Computed values

[r2SCAN+rVV10] free-standing (101) slab of polar orthorhombic (Pca21) Hf0.5Zr0.5O2 with 8 cation layers, polar axis c, Hf and Zr in alternate planes, in-plane lattice relaxed, with areas as cut, with 1 × (OH⁻ added on the positive face and H⁺ added on the negative face) per 37 Å² cell (remark: not checked against measurements): mean bond length in cation layer 1 (counted from the polarization's positive face) = 2.067 Å, mean bond length in cation layer 2 (counted from the polarization's positive face) = 2.166 Å, mean bond length in cation layer 3 (counted from the polarization's positive face) = 2.147 Å, mean bond length in cation layer 4 (counted from the polarization's positive face) = 2.136 Å, mean bond length in cation layer 5 (counted from the polarization's positive face) = 2.134 Å, mean bond length in cation layer 6 (counted from the polarization's positive face) = 2.133 Å
[r2SCAN+rVV10] a free-standing (110) film of 3 cation layers cut from rock salt (Fm-3m) AlN, bare (remark: not checked against measurements): mean bond length in cation layer 1 (counted from the surface, mean of both faces) = 1.983 Å, mean bond length in cation layer 2 (counted from the surface, mean of both faces) = 1.997 Å
[r2SCAN+rVV10] free-standing (101) slab of polar orthorhombic (Pca21) HfO2 with 8 cation layers, polarization along c, per 36 Å² cell: 4 H2O on each side, 1 H⁺ removed from the positive side and added to the negative side (remark: not checked against measurements): mean bond length in cation layer 1 (counted from the polarization's positive face) = 2.096 Å, mean bond length in cation layer 2 (counted from the polarization's positive face) = 2.155 Å, mean bond length in cation layer 3 (counted from the polarization's positive face) = 2.129 Å, mean bond length in cation layer 4 (counted from the polarization's positive face) = 2.130 Å, mean bond length in cation layer 5 (counted from the polarization's positive face) = 2.131 Å, mean bond length in cation layer 6 (counted from the polarization's positive face) = 2.132 Å
[r2SCAN+rVV10] free-standing (0001) film of 4 cation layers cut from layered hexagonal (P63/mmc) GaN, Miller indices referred to a 3.3 × 3.3 × 4.7 Å cell, clean surface (remark: not checked against measurements): mean bond length in cation layer 1 (counted from the face with the higher vacuum level) = 1.934 Å, mean bond length in cation layer 2 (counted from the face with the higher vacuum level) = 1.942 Å, mean bond length in cation layer 3 (counted from the face with the higher vacuum level) = 1.942 Å, mean bond length in cation layer 4 (counted from the face with the higher vacuum level) = 1.933 Å
[r2SCAN+rVV10] free-standing TiO2(101) thin film (rutile, P42/mnm, 6 cation layers), double-sided adsorption, 5 HF per side per (2×1) cell of 50 Å² (remark: not checked against measurements): mean bond length in cation layer 1 (counted from the surface, mean of both faces) = 1.908 Å, mean bond length in cation layer 2 (counted from the surface, mean of both faces) = 1.952 Å, mean bond length in cation layer 3 (counted from the surface, mean of both faces) = 1.952 Å
[r2SCAN+rVV10] freestanding (110)-oriented cubic Fm-3m ZrO2 thin film with a thickness of 12 cation layers, pristine surface, fixed symmetry (remark: not checked against measurements; keeps its phase only while its symmetry is held): mean bond length in cation layer 1 (counted from the surface, mean of both faces) = 2.117 Å, mean bond length in cation layer 2 (counted from the surface, mean of both faces) = 2.192 Å, mean bond length in cation layer 3 (counted from the surface, mean of both faces) = 2.195 Å, mean bond length in cation layer 4 (counted from the surface, mean of both faces) = 2.200 Å, mean bond length in cation layer 5 (counted from the surface, mean of both faces) = 2.199 Å, mean bond length in cation layer 6 (counted from the surface, mean of both faces) = 2.200 Å
[r2SCAN+rVV10] C2/m β-Ga2O3 as a free-standing (010) film of 10 cation layers, indexing cell 12.2 Å × 3.0 Å × 5.8 Å, H2O uptake of 10 per 69 Å² per side (remark: not checked against measurements): mean bond length in cation layer 1 (counted from the surface, mean of both faces) = 1.920 Å, mean bond length in cation layer 2 (counted from the surface, mean of both faces) = 1.927 Å, mean bond length in cation layer 3 (counted from the surface, mean of both faces) = 1.930 Å, mean bond length in cation layer 4 (counted from the surface, mean of both faces) = 1.930 Å, mean bond length in cation layer 5 (counted from the surface, mean of both faces) = 1.930 Å
[r2SCAN+rVV10] free-standing θ-Al2O3(100) slab (C2/m) with 5 cation layers, Miller indices referred to a 11.8 × 2.9 × 5.6 Å cell, clean surface (remark: not checked against measurements): mean bond length in cation layer 1 (counted from the face with the higher vacuum level) = 1.830 Å, mean bond length in cation layer 2 (counted from the face with the higher vacuum level) = 1.847 Å, mean bond length in cation layer 3 (counted from the face with the higher vacuum level) = 1.852 Å, mean bond length in cation layer 4 (counted from the face with the higher vacuum level) = 1.848 Å, mean bond length in cation layer 5 (counted from the face with the higher vacuum level) = 1.839 Å